* SrFeNO2 (P4/mmm): AM05 calculated bandgap 0.00 eV
* ordered AlSe$_{0.75}$S$_{0.25}$ (P3m1), -1% biaxial strain in the (0001) plane: HSE06 calculated bandgap 2.02 eV
* Zn$_{3}$SSe$_{2}$ (I$\bar{4}$m2): PBEsol calculated bandgap 1.44 eV
* rutile MnF$_{2}$: PBEsol (remark: not the ground state; doubtful) calculated bandgap 0.89 eV [measured: band gap = 9.0 eV (rutile)]
* Co2GaAl (P4/mmm), +3% uniaxial strain along [110], other dimensions held: PBEsol calculated bandgap 0.00 eV
* GaAl$_{4}$P$_{3}$As$_{2}$ (Imm2): PBE0@PBE calculated bandgap 2.74 eV
* Cd$_{5}$Zn$_{3}$S$_{4}$Se$_{4}$ (Cm): LDA calculated bandgap 0.49 eV
* MoW3Se8, sheet: LAK calculated bandgap 1.64 eV